Formula, Space group, Case, Method, Remark, Result
clean (0001) facet of Ru, -, "tetrakis(tert-butoxo)hafnium adsorbed on a full inhibitor layer of aniline (bound by aniline → C6H6N* + ½ H2; 1.9 per nm²), less one molecule per cell,, 1.57 nm² cell", transition-state theory on optB88-vdW//r²SCAN+rVV10, not checked against measurements; with estimated vibrations, Arrhenius desorption activation energy of the intact molecule at 250 °C 1.60 eV; base-10 logarithm of the rate constant for desorption of the intact molecule in s⁻¹ at 150 °C 3.0; base-10 logarithm of the rate constant for desorption of the intact molecule in s⁻¹ at 250 °C 6.7; base-10 logarithm of the rate constant for desorption of the intact molecule in s⁻¹ at 350 °C 9.2
"one Ni atom on free-standing monolayer 1H-MoS2 with two S vacancies, one in each face and as close as they can be, at 4% biaxial tension", -, -, rev-vdW-DF2 on r²SCAN+rVV10 geometries, not checked against measurements; assumes that the spin changes freely; leaving the opening costs more, activation energy for penetration of the sheet from the site where it lands 0.55 eV
wurtzite ZnO, P63mc, "Si on Zn's site next to a vacancy of Zn, charge +1, spin 1/2, about C1 symmetry, nucleus: Zn with 4 O at 1.97 to 1.98 Å, 3.56 Å from the atom with the most spin", DD-PBE0 on HSE06 geometries, the isotropic part lacks core polarization, a_iso(⁶⁷Zn) -1.81 MHz; ⁶⁷Zn anisotropic hyperfine constant b (A∥ = a + 2b) -0.11 MHz
"dehydrated a-SiO₂ surface carrying free OH groups (1.4 per nm²) alongside strained, exposed Si atoms", -, "F atom (bonded to Si of the surface; one of 2 alike) of reacted HfF4 (split into F2Hf (on O) and 2 × F (on Si)), coverage 0.69 per nm²", PBEsol ΔSCF on r²SCAN+rVV10 geometries, "not checked against measurements; one small patch, and a learned potential made the glass; the surface is metastable, as it has a lower form; other products may be lower", F 1s binding energy shift relative to F bonded to Hf in gas-phase HfF₄ -0.29 eV
crystalline MgCl₂, R-3m, etch reaction MgCl2(s) + 2 C2H6(g) → Mg(C2H5)2(g) + 2 HCl(g), RPBE//r²SCAN+rVV10, only r2SCAN+rVV10 has a lab check's verdict, "overall reaction energy, normalised to the number of atoms removed 6.25 eV"
Pt adatom on bare AlN(101̄0), -, unreacted with the surface, r²SCAN+rVV10, this method missed its lab check, E_bind vs. free atom (> 0 if bound) 4.23 eV
bare Cu2O(111), -, "ordered monolayer of the carboxylic acid C3H6O2 (R-COOH → RCOO* + H*, R = ethyl, H* on a surface anion), 4.84 molecules per nm², 3 per cell", rev-vdW-DF2, "a non-stoichiometric surface may be more stable; not every molecule is bonded to the surface; protons moved, so the layer isn't quite the equation's product; includes a rearrangement of the surface", ⟨N_bonds⟩ (molecule–surface) 1 per molecule; average O–Cu bond length (molecule–surface) 2.05 Å
non-crystalline In–Ga–Zn oxide with [In]:[Ga]:[Zn] = 1:3:2, -, "Zn atom (neighbours O at 1.91, 1.94, 1.96 and 2.32 Å; nearest metal Ga at 2.82 Å; 2.35 Å from the defect) at interstitial H (charge +1; as a hydroxyl; nearest metals Zn at 2.4 Å, Zn at 2.5 Å, Ga at 2.6 Å, Zn at 2.7 Å and In at 2.7 Å)", LAK ΔSCF on r²SCAN geometries, "not checked against measurements; a learned potential made the glass; without the cell's charged background, about 0.2 eV higher per unit of positive charge", Zn 2p XPS binding energy shift vs. the mean over Zn atoms in the defect-free film 0.66 eV
the gas-phase dissociative ionization e⁻ + SnCl3(NHMe) → SnCl3⁺ + NHMe + 2 e⁻, -, -, PBE0-D3(BJ)//ωB97X-D3(BJ), not checked against measurements, thermodynamic energy threshold E_thr at 0 K 11.27 eV
dhcp La, P6₃/mmc, r2SCAN structure, LAK + Boltzmann transport with a constant relaxation time, the same calculation in r2SCAN missed its lab check on Hall coefficients for a constant mean free path; the structure isn't fully relaxed; the lattice has imaginary phonons at 295 K in one or more functionals, ordinary Hall effect (OHE) coefficient in a weak a-axis magnetic field at 295 K (negative for electrons) 0.060 ×10⁻¹⁰ m³/C; ordinary Hall resistivity per unit field ρ_H/B at 295 K for weak B along c (negative for electron-like conduction) -2.71 ×10⁻¹⁰ m³/C; orientationally averaged weak-field ordinary Hall coefficient at 295 K -0.864 ×10⁻¹⁰ m³/C
W-doped Σ5 (210)[001] symmetric tilt grain boundary in bcc Mo, -, "substituting for Mo, 1.13 solute atoms per nm²", LAK + Landauer transport, the same calculation in r2SCAN missed its lab check on pure metals' clean boundaries; the solute hardly binds there; the solute's site lies off the boundary plane; may not be converged, segregation-induced change in GB specific resistance 0.006 fΩ m²; area-normalized resistance 0.998 fΩ m²; average electron reflection coefficient 53.8 %; ballistic Landauer conductance per unit area 0.5391 ×10¹⁵ S/m²
"m-ZrO₂ (010) slab in vacuum (P21/c, 6 cation layers)", -, with 2 × (O added as a peroxide) on each face per 27 Å² cell, r²SCAN+rVV10, not checked against measurements; the k-mesh can miss a band edge, ionisation energy (mean of both faces) 7.68 eV; mean electron affinity of the two faces 4.19 eV; calculated band-gap energy (counting any surface states) 3.49 eV
luberoite (Pt₅Se₄), -, "r2SCAN structure, axes b < a < c", r²SCAN + spin-orbit coupling, -, ratio λ/⟨σ⟩ of mean free path to direction-averaged conductivity (constant λ) 29.4 ×10⁻¹⁶ Ω m²
"the aqueous conversion of [Mn(HPO4)(H2O)5] (octahedral, sextet, ligand bound by 1 phosphoryl O, protonated at phosphoryl O) to [Mn(HPO4)(H2O)4] (trigonal bipyramidal, sextet, ligand bound by 1 phosphoryl O, protonated at phosphoryl O)", -, "balanced by liquid water; ligand, in any protonation state: phosphate", r²SCAN-D4/SMD//B3LYP-D4 with no outer waters, not checked against measurements, "standard Gibbs energy change (ΔG°, 25 °C) 8.7 kJ/mol"
non-crystalline In–Ga–Zn oxide with [In]:[Ga]:[Zn] = 3:1:1, -, "In atom (bonded to 5 O; 3.55 Å from the defect) at an O vacancy holding one H (charge +1; as H on metal; the missing O was bonded to 2 In, 1 Ga and 1 Zn; nearest metals Ga at 1.9 Å, In at 2.4 Å, In at 2.5 Å, Zn at 2.6 Å and In at 3.4 Å)", HSE06 on r²SCAN geometries, "such values missed their lab check, which had only other elements; a learned potential made the glass", indium-115 quadrupolar coupling C_Q 198 MHz
amorphous InGaZnO4, -, "O atom (bonded to 2 Ga and 2 Zn at 1.93 to 2.13 Å), defect-free, quenched sample 4", LAK on r²SCAN geometries, such values missed their lab check; a learned potential made the glass, ¹⁷O quadrupole coupling constant (C_Q) 2.81 MHz